Simulation summary

| compound | symmetry | method | colour CIELAB (L*) | colour CIELAB (a*) | colour CIELAB (b*) | colour CIELAB (C*) |
|---|---|---|---|---|---|---|
| Ca3Pd3Ga8 | Immm | r2SCAN meta-GGA | 81 | -1 | 3 | 3 |
| Mg3Pd2Ga | P4/mmm | r2SCAN meta-GGA | 90 | -5 | 7 | 8 |
| Ir4BaGe6 | Fmm2 | r2SCAN meta-GGA | 75 | 0.00 | 0.00 | 0.00 |
| Ga4Cu2Ca3 | C2/m | r2SCAN meta-GGA | 81 | 1 | 0.00 | 1 |
| PtPdV2 | P4/mmm | r2SCAN meta-GGA | 81 | 1 | -2 | 2 |
| ScLaP | P4/nmm | r2SCAN meta-GGA | 68 | -1 | 10 | 10 |
| AuCuMn | I4mm | r2SCAN meta-GGA | 73 | -1 | 2 | 3 |
| Ga4ZnAg3Ba2 | P-4m2 | r2SCAN meta-GGA | 85 | -4 | 9 | 10 |
| PtCa2Ge2 | C2/m | r2SCAN meta-GGA | 70 | 3 | -2 | 4 |
| Zn3AgPt4La2 | P-4m2 | r2SCAN meta-GGA | 76 | 7 | 5 | 9 |
| HoAl3 | Pm-3m | r2SCAN meta-GGA | 82 | -1 | -3 | 3 |
| Sn2InPtBa | Imm2 | r2SCAN meta-GGA | 78 | 3 | -1 | 3 |